According to r²SCAN with semicore states, an O atom (bonded to 1 In, 1 Ga and 2 Zn at 1.86 to 2.24 Å) in amorphous In-Ga-Zn oxide (In:Ga:Zn = 2:1:1) (defect-free, quenched sample 2) (remark: such values missed their lab check; a learned potential made the glass) has a NQCC C_Q for ¹⁷O of -2.01 MHz. At the rev-vdW-DF2 level, the reaction SiClI2* → SiClI* + I* on Si-terminated hexagonal MoSi2(10-11) (remark: not checked against measurements; the surface itself rearranges) shows an energy of reaction with all species adsorbed separately of -0.92 eV. According to ωB97M-V//ωB97X-D3(BJ), the gas-phase dissociative ionization e⁻ + AsCl2(NHtBu) → AsCl2 + NHtBu⁺ (rearranged) + 2 e⁻ (remark: not checked against measurements) has a thermochemical threshold at 0 K of 7.73 eV. According to r²SCAN+rVV10//rev-vdW-DF2, WO2F2 adsorbed on W(110) (remark: the same calculation in rev-vdW-DF2 missed its lab check) has an E_ad (negative = bound) of -4.34 eV and a formation energy w.r.t. W(s) + HF(g) + H2O(g) + H2(g) of -4.89 eV. At the HSE06-D3(BJ)//r²SCAN+rVV10 level, the reaction O-H* + MoCl5 → O-MoCl4* + HCl at a full inhibitor layer of pyrrole (bound by pyrrole + OH* → C4H4N* + H2O; 2.7 per nm²), less one molecule per cell, on amorphous Al2O3 film surface with an areal OH density of 7.2/nm² (1.11 nm² cell) (remark: not checked against measurements; its electronic state is in doubt; one patch of a glass that a learned potential made; the slab has a lower form) shows a final-state energy with products adsorbed, relative to reactants at infinite separation of -1.52 eV. At the r2SCAN level, the V_{Sc} defect in ScSi (Cmcm, #63) (remark: this method missed its lab check on diffusion in compounds) shows a migration barrier along the a axis of 2.24 eV, an E_a for diffusion ∥ a, including the formation energy, stoichiometric material at 300 °C of 4.36 eV, a migration energy along the b axis of 2.87 eV, a total diffusion barrier along the b axis including defect formation, at stoichiometry and 300 °C of 4.99 eV, a migration energy E_m (∥ c) of 2.24 eV and an E_a of diffusion along [001], formation energy included, stoichiometric material at 300 °C of 4.36 eV. At the r2SCAN level, the O_i–P_Al defect pair in Al (Fm-3m, #225) (108-site supercell) (remark: not checked against measurements) shows an E_b of the most stable configuration found (E_b > 0 for attraction) of 0.125 eV. According to optB88-vdW//rev-vdW-DF2, the surface reaction Nb(CH3)3Cl2_ads → Nb(CH3)2Cl2_ads + CH3_ads on NbSi2(10-12), Si termination (remark: this method puts whole depositions too far uphill; the surface itself rearranges) has an energy of reaction with all species adsorbed separately of -1.53 eV. At the rev-vdW-DF2//r²SCAN+rVV10 level, atomic O adsorbed on 4H-SiC(0001), with one OH on each top Si atom (coverage 1.02 per nm², reacted: O2H (with OH from the surface, on Si)) (remark: not checked against measurements; an idealized termination; other products may be lower) shows a reactive adsorption energy E_ads vs. gas-phase adsorbate (more negative = stronger binding) of -1.89 eV. At the CCSD(T)//PBE0-D3(BJ) level, the gas-phase reaction YCp3 + NH3 → YCp2(NH2) + CpH (remark: not checked against measurements) shows a ΔrH(298 K) of 86.0 kJ mol⁻¹. At the r2SCAN level, an In atom (bonded to 6 O; 2.92 Å from the defect) at an O vacancy holding two H (charge +2; as one H on metal and a hydroxyl; the missing O was bonded to 4 In; nearest metals In at 2.1 Å, In at 2.2 Å, In at 2.7 Å, In at 3.1 Å and In at 3.5 Å) in amorphous ternary oxide containing indium and zinc in a mole ratio of 2 to 1 (remark: such values missed their lab check, which had only other elements; a learned potential made the glass) shows a ¹¹⁵In NQCC (C_Q) of -210 MHz and a η_Q of 0.47. At the r²SCAN-D4//ωB97X-D3(BJ) level, the gas-phase dissociative electron attachment e⁻ + AsPhCl2 → AsPhCl⁻ + Cl (remark: not checked against measurements) shows a thermochemical threshold at 0 K of 1.51 eV. At the r²SCAN+rVV10 level, a shorted capacitor of wurtzite AlN (0001) between MoSi2(110) electrodes (8 cation planes thick, tetragonal MoSi2 strained to fit the film, abrupt single-domain model, at the interface that the polarization points toward) (remark: not checked against measurements; an electrode reconstructed) shows an interface distance d from the film's terminal cations to the electrode's first atomic layer of 2.49 Å, a corrugation of the electrode plane nearest the film of 0.32 Å, a total Bader charge in the interface-side half of the electrode slab of -5.01 e/nm², a Bader atomic charge averaged over the film's outermost N atoms of -2.39 e and a maximum protrusion of film nitrogen beyond the film's outermost cations of -0.57 Å. According to ωB97X-D3(BJ), gaseous SnH(NH2)2⁺ (singlet, cation of: diamidohydridotin) has a Hirshfeld atomic charge of Sn of 0.93 e, a Hirshfeld net atomic charge of the lone H substituent at the central Sn of 0.03 e and a Hirshfeld partial charge of each amido group of 0.02 e. At the a collision-limit estimate on PBE0-D3(BJ) level, the gas-phase reaction Rh(acac)3 → Rh(acac)2 + acac (acac: acetylacetonato) (remark: not checked against measurements) shows a log10 of the upper-bound first-order rate constant (s⁻¹) in the high-pressure limit at 200 °C of -8.3, a log10 of the upper-bound first-order rate constant (s⁻¹) in the high-pressure limit at 300 °C of -3.0 and a log10 of the upper-bound first-order rate constant (s⁻¹) in the high-pressure limit at 400 °C of 0.8. At the rev-vdW-DF2 level, Ni(PF3) adsorbed on Ni/Si-terminated NiSi(111) (remark: this method missed its lab check) shows a formation energy w.r.t. Ni(s) + HF(g) + PH3(g) + H2(g) of -3.56 eV.